First-principles data

With r2SCAN meta-GGA, we obtain for Gd3Mg2Sb3O14 (R-3m, No. 166) a magnitude of the Sb quadrupole coupling constant of 202 MHz and a highest Sb NQR frequency of 59.9 MHz.

Calculations on catangasite (CTGS) with r2SCAN meta-GGA yield a magnitude of the Ga quadrupole coupling constant of 20.7 MHz, a highest Ga NQR frequency of 10.4 MHz, an electric field gradient V_zz at Ta of -12.6 ×10²¹ V/m², an EFG asymmetry parameter η at the Ta site of 0.00, a magnitude of the Ta quadrupole coupling constant of 966 MHz and a highest Ta NQR frequency of 207 MHz.

With r2SCAN meta-GGA, we obtain for Ag2PbGaF8 (P2/m) a magnitude of the Ga quadrupole coupling constant of 12.6 MHz and a highest Ga NQR frequency of 6.53 MHz.

With r2SCAN meta-GGA, we obtain for CrPt9Zn2 (P4/mmm, No. 123) a magnitude of the Zn quadrupole coupling constant of 0.364 MHz and a highest Zn NQR frequency of 0.103 MHz.

Calculations on ZnCr2GeO6 (R3, No. 146) with r2SCAN+U yield a magnitude of the Ge quadrupole coupling constant of 11.9 MHz and a highest Ge NQR frequency of 1.99 MHz.

With r2SCAN+rVV10, we obtain for BaIn2As (P4mm, No. 99) a magnitude of the In quadrupole coupling constant of 103 MHz, a highest In NQR frequency of 16.9 MHz, an electric field gradient V_zz at As of 3.10 ×10²¹ V/m², an EFG asymmetry parameter η at the As site of 0.00, a magnitude of the As quadrupole coupling constant of 23.3 MHz and a highest As NQR frequency of 11.7 MHz.

Calculations on HfPd2Pt (I4/mmm, No. 139) with r2SCAN meta-GGA yield a magnitude of the Pd quadrupole coupling constant of 91.9 MHz and a highest Pd NQR frequency of 27.6 MHz.

Calculations on C6H12CuN4OS2 (Cc) with r2SCAN+rVV10 yield a magnitude of the O quadrupole coupling constant of 10.7 MHz and a highest O NQR frequency of 2.91 MHz.